B4Cr4FeMn (space group No. 83) | PBEsol | density of states N(E) averaged over approximately EF ± 0.2 eV: 0.773 states/eV per atom | degree of spin polarisation around EF: 1.64 % | maximum site-projected spin moment: 1.463 μB
CoP (cobalt monophosphide) (space group No. 225) | r2SCAN | crystallographic density Dx: 6.132 g/cm3 | average nearest-neighbour interatomic distance: 2.300 Å | lattice constant a: 4.601 Å | shortest interatomic distance involving Co: 2.300 Å; vs measured: CoP (MnP type, Pnma): density = 6.24 g/cm³
Al4P2BiSb (space group Pmm2) | PBEsol (remark: without LO-TO splitting) | ω_max(Γ): 377 cm^-1
Tl2CsScF6 (space group I4/m), at 8 GPa | PBEsol | calculated min. direct gap: 3.679 eV
Cr2IBr5, sheet, -2% biaxial strain in its plane | PBEsol (remark: doubtful) | EA: 4.58 eV
NbO6Pb2Sc (space group No. 38), under biaxial strain of -1% in the (100) plane | PBE | maximum distance from Pb to its first-shell neighbors: 2.476 Å | strain along the (100) plane normal: 0.687 %
HfTe2 (hafnium ditelluride) (space group No. 164), -4.5% strain along the [1-100] axis, no transverse cell relaxation | optB88-vdW | lowest Γ-point phonon frequency excluding acoustic modes (imaginary reported as negative): 81.37 cm^-1
Sb (space group Pm-3m) | PET-MAD-S 1.6 (machine-learned potential) | highest Gamma-point phonon wavenumber of the calculated cell: 58.77 cm^-1
LaMgO4Y (space group No. 107) | MACE-MPA-0 (machine-learned potential) (remark: without LO-TO splitting) | ω_max(Γ): 732 cm^-1
Cd2Hg2SeTe3 (space group No. 160), under biaxial strain of -0.75% in the (0001) plane | r2SCAN | atomic volume: 33.5 Å3/atom
FeRe3Si4 (space group No. 146) | revPBE | density of states N(E) averaged over approximately EF ± 0.2 eV: 0.583 states/eV per atom
AlInPSb (space group No. 160), uniaxial [11-20] strain of +1% | PBE (remark: without LO-TO splitting) | ω_max(Γ): 397 cm^-1
TaSi2 (tantalum disilicide) (space group No. 225) | PBEsol (remark: doubtful) | density of states N(E) averaged over approximately EF ± 0.2 eV: 0.804 states/eV per atom | ⟨vF⟩: 5.359 10⁵ m/s
CoNi3Si8 (space group No. 123) | PW91 | density of states N(E) averaged over approximately EF ± 0.4 eV: 0.216 states/eV per atom
InGaAlSb3 (space group Cm), started as Cm (form 2) | LAK (remark: doubtful: it includes the strain energy of another functional's geometry) | energy relative to the Cm phase (form 1): -6.08 meV atom⁻¹
Ga6S5Se (space group No. 8), under biaxial strain of +2% in the (100) plane | PBE+D3(BJ) | lattice constant a: 15.67 Å | length of lattice vector b: 3.719 Å | unit cell dimension c: 11.67 Å | crystallographic density Dx: 3.988 g/cm3 | average nearest-neighbour interatomic distance: 2.373 Å | minimum first-shell distance around Ga: 2.352 Å
cubic sodium sulfide | LDA | lowest Γ-point phonon frequency excluding acoustic modes (imaginary reported as negative): 197.5 cm^-1
CdO4SnZn (space group No. 51) | SevenNet-0 (machine-learned potential) | enthalpy of formation: -1.45 eV/atom
AgCl6CrCs2 (space group No. 164), uniaxial [11-20] strain of -2% | PBE | atomic volume: 30.9 Å3/atom
ordered In0.2Al0.8P (space group No. 160), uniaxial [0001] strain of -3% | PBEsol | hole conductivity effective mass (directional harmonic mean): 0.383 m₀ | energy difference ΔE with respect to the unstrained lattice: 8.327 meV atom⁻¹ | applied uniaxial stress (σ > 0 for tension): -4.067 GPa
GeP4Si2Zn (space group No. 82) | MACE-MPA-0 (machine-learned potential) (remark: doubtful: it relaxed to a cell whose proportions differ from the given one's by over 8%) | lowest Γ-point phonon frequency excluding acoustic modes (imaginary reported as negative): 73.27 cm^-1
Li4P4SiSn (space group No. 38) | MACE-MPA-0 (machine-learned potential) (remark: doubtful: it relaxed to a cell whose proportions differ from the given one's by over 8%) | atomic volume: 18.3 Å3/atom
ordered Sc0.75Ga0.25N (space group No. 123), applied [100]–[001] shear of +1.2% | r2SCAN | average nearest-neighbour interatomic distance: 2.167 Å | minimum first-shell distance around Ga: 2.151 Å | maximum distance from Ga to its first-shell neighbors: 2.228 Å
Li2TiSiO5 (lithium titanium silicate) (space group No. 129), under biaxial strain of +0.75% in the (001) plane | PBEsol | strain along the (001) plane normal: -1.105 %
O6PbSrTi2 (space group No. 25), same cell size and shape as SrPbZr2O6 | PBE (remark: doubtful) | hole conductivity effective mass (directional harmonic mean): 1.306 m₀
ordered Mg0.375Zn0.625Te (space group No. 25), Pmm2 site ordering, fraction of unlike pairs = 54% | PET-MAD-S 1.6 (machine-learned potential) | Hill shear modulus: 18.23 GPa | Young's modulus E in the Hill approximation: 47.73 GPa | νH: 0.309 | vL (polycrystal): 3.688 km/s | polycrystalline transverse sound velocity: 1.937 km/s | Debye temperature from elastic constants: 206.8 K
WSSe (space group P-3m1) | GFN1-xTB (tight binding) | E_rel (reference: P-6m2 ordering, 0% unlike pairs): 20.91 meV atom⁻¹
AlBrCuN (space group No. 24) | PBE (remark: doubtful: it includes the strain energy of another functional's geometry) | enthalpy of formation: -0.53 eV/atom
HfSnGe2O8 (space group Cmm2), +1.5% biaxial strain in the (001) plane | MACE-MPA-0+D3(BJ) (machine-learned potential) | atomic volume: 11.2 Å3/atom
C14 Laves phase Fe2Nb | PBEsol | magnetization M: 0.72 μ_B/atom
CrCuKN2 (space group No. 115) | LAK (remark: doubtful) | density of states N(E) averaged over approximately EF ± 0.2 eV: 0.301 states/eV per atom | degree of spin polarisation around EF: 100 %
O2SnZn (space group No. 99) | r²SCAN+D3(BJ) | hole conductivity effective mass (directional harmonic mean): 0.877 m₀